According to DFT-r2SCAN, Pa2HfSiN2 (I41/amd) (temperature: 300) (remark: without scattering by electrons; metallic, and in good metals electrons carry most of the heat; the lattice part leaves out scattering by electrons, so may be too high) has an isotopically pure average lattice thermal conductivity at 300 K (r2SCAN, BTE) of 40.96 W/mK.